DFT results

1. MgZnIn2Si2N6 (space group No. 1): LDA alloy formation enthalpy from the Cc parent compounds ZnInSiN3 and MgInSiN3 1.478 meV/atom